First-principles data

Crystal & Space group & System & Functional & Remark & Result \\
\hline
ZnCu2SiSe4 & #121 & - & r2SCAN + spin-orbit coupling & The undoped crystal's own electrons and holes change the coefficient by 10 μV/K or more up to 10¹⁸ per cm³ at 900 K, and the second set's often at heavier doping and lower temperature too. Those values hang on the gap, and on giving electrons and holes the same relaxation time. r2SCAN usually makes a gap too narrow. HSE06 gives these bands a gap of 1.50 eV & ni(600 K) 1.2e+16 cm⁻³; ni(900 K) 3.3e+17 cm⁻³ \\
YLaS3 & #62 & absolute temperature 300 K & r2SCAN+rVV10 & - & phonon thermal conductivity in the a direction inside one 100 nm grain 1.2 W/m-K; lattice thermal conductivity κL of an individual 100 nm crystallite along the b axis 1.1 W/m-K; κL ∥ c (within one 100 nm grain) 0.97 W/m-K \\
3R-AlCuO2 & - & - & r2SCAN & - & u_rms,∥c(Cu, 298 K) 0.054 Å; root-mean-square displacement of copper perpendicular to the c axis at 298 K 0.098 Å; u_rms,∥c(Al, 298 K) 0.063 Å; root-mean-square displacement of aluminum perpendicular to the c axis at 298 K 0.055 Å; u_rms,∥c(O, 298 K) 0.058 Å; root-mean-square displacement of oxygen perpendicular to the c axis at 298 K 0.064 Å \\
Y3IrO6 & R-3 & electrons & r2SCAN + spin-orbit coupling & The electrons are so heavy that they may hop rather than move in bands, which the calculation assumes & Seebeck coefficient at 600 K and a carrier concentration of 1e+18 cm⁻³ -808 μV/K; Seebeck coefficient at 600 K and a carrier concentration of 1e+19 cm⁻³ -610 μV/K; Seebeck coefficient at 600 K and a carrier concentration of 1e+20 cm⁻³ -411 μV/K; Seebeck coefficient at 600 K and a carrier concentration of 1e+21 cm⁻³ -211 μV/K \\